triclinic CaZrSiGeO7 (P1); DFT-PBEsol (remark: doubtful: the cell and its end members may not have kept one structure); energy of mixing ΔE_mix (reference states: CaZrSi2O7 and CaZrGe2O7, both in space group C2) 1.459 meV per atom